Q: What does r²SCAN+rVV10 give for a rutile TiO2 supercell (8 formula units) containing 1 oxygen vacancy and 1 Mg substituting for Ti ((110) layer lattice-matched by strain to IrO2, lowest in energy of the arrangements tried, Cm space group) (remark: not checked against measurements; for one orientation of the dopants)?
A: The mean bond length of Mg is 1.991 Å, the shortest bond of Mg is 1.932 Å, the effective coordination number of Mg is 4.8, the largest displacement of Mg from its ideal site is 0.20 Å, the mean bond length of Ti is 1.922 Å and the shortest bond of Ti is 1.764 Å.